SnGe2SiO8 (Pm)
functional: PBEsol
bulk modulus: 234 GPa

TaSi3C4 (P-43m)
functional: MACE-MPA-0 (machine-learned potential)
bulk modulus: 152 GPa

rock-salt ZrC (Fm-3m)
functional: r²SCAN+D3(BJ)-ATM
bulk modulus: 235 GPa
expt.: bulk modulus 223 GPa (rock salt, single crystal, from measured single-crystal elastic constants)

AlIn2GaN4 (Pm)
functional: PET-MAD-S 1.6 (machine-learned potential)
bulk modulus: 163 GPa

CaV2As2 (P-3m1)
functional: PET-OMat-S (machine-learned potential)
bulk modulus: 77 GPa

SrBiSbO6 (P312)
functional: BLYP+D4
bulk modulus: 84 GPa

Ge5C3 (P-43m)
functional: PW91
bulk modulus: 105 GPa

LaBiPb2 (P4/mmm)
functional: MACE-MPA-0 (machine-learned potential)
bulk modulus: 50 GPa

InGa5N6 (Cm)
functional: PBEsol
bulk modulus: 177 GPa

Cd4SeS3 (Pm-3m)
functional: PBE
bulk modulus: 70 GPa

Ba2PbAs2O8 (P1)
functional: SevenNet-0 (machine-learned potential)
bulk modulus: 35 GPa

LaCe7 (Fm-3m)
functional: PBEsol
bulk modulus: 46 GPa